Ba3CdO4 [Pm-3m]
functional: PBE
remark: doubtful: the cell and its end members may not have kept one structure
energy of mixing ΔE_mix (reference states: BaO and CdO, both in space group Fm-3m): 109.8 meV atom⁻¹

BaCd3O4 [Pm-3m]
functional: PBE
remark: doubtful: the cell and its end members may not have kept one structure
energy of mixing ΔE_mix (reference states: BaO and CdO, both in space group Fm-3m): 170.4 meV atom⁻¹